Simulation summary

At the r2SCAN shifted to the HSE06 gap level, CuCrTiS<sub>4</sub> (Cm) shows a RI at 589 nm (vibration direction 28° from a) of 2.92, a n (λ = 589 nm, E at 56° to c) of 3.20 and a n<sub>b</sub>(589 nm) of 3.16.
According to r2SCAN+rVV10 shifted to the HSE06 gap, RbSnPS4 (P21/m) has a refractive index at 589 nm approximately along c* of 2.50, a n<sub>b</sub>(589 nm) of 2.67 and a RI at 589 nm (vibration direction 9° from a) of 2.74.